DFT results

According to DFT-r2SCAN, NiSnTe (Pmn2_1) has a ρλ along the worst axis of 28.3 ×10⁻¹⁶ Ω m². At the DFT-r2SCAN level, Pd12CuAg3 (P4/mmm) shows a ρλ along the worst axis of 9.25 ×10⁻¹⁶ Ω m² and a charge-current spin polarization P_j of 10 %. According to DFT-r2SCAN, ordered Zr0.5Ti2.5Nb (Fmm2) has a ρλ along the worst axis of 18.8 ×10⁻¹⁶ Ω m². At the DFT-r2SCAN level, Ni5Pd3 (P4/mmm) shows a ρλ along the worst axis of 12.9 ×10⁻¹⁶ Ω m² and a charge-current spin polarization P_j of 40 %. At the r²SCAN+rVV10 level, LaHgTc2O8 (P-3m1) shows a ρλ along the worst axis of 113 ×10⁻¹⁶ Ω m² and a charge-current spin polarization P_j of 100 %. At the DFT-r2SCAN level, ScCrRh4In2 (P4/mmm) shows a ρλ along the worst axis of 49.9 ×10⁻¹⁶ Ω m². At the DFT-r2SCAN level, HfNi5 (P6/mmm) shows a ρλ along the worst axis of 11.2 ×10⁻¹⁶ Ω m² and a charge-current spin polarization P_j of 2 %. According to DFT-r2SCAN, Ba5Au (Cm) has a ρλ along the worst axis of 256 ×10⁻¹⁶ Ω m² and a charge-current spin polarization P_j of -14 %.